DFT results

Task: estimate the r2SCAN+rVV10 result for the surface obtained by adsorbing 6.0 HF per nm² on bare a-InGaZnO<sub>4</sub> (lateral cell area of 1.16 nm²) (remark: a rebuilt layer, which a real surface needn't reach; from a provisional projection; one patch of a glass that a learned potential made).
Answer: mean F-In ICOHP (added F bonded to 1 In and 1 Zn) -4.03 eV, mean F-In bond order ICOBI (added F bonded to 1 In and 1 Zn) 0.39, mean F-Zn ICOHP (added F bonded to 1 In and 1 Zn) -1.02 eV and mean F-Zn bond order ICOBI (added F bonded to 1 In and 1 Zn) 0.12

Q: What does r2SCAN+rVV10 give for OH-covered bixbyite-type In<sub>2</sub>O<sub>3</sub>(111) with 3.4 nm⁻² bridge-bonded OH, after one-for-one F-for-OH exchange of 0.6 OH nm⁻² (lateral cell area of 1.78 nm²) (remark: from a provisional projection)?
A: The mean F-In ICOHP (added F bonded to 2 In) is -2.84 eV and the mean F-In bond order ICOBI (added F bonded to 2 In) is 0.30.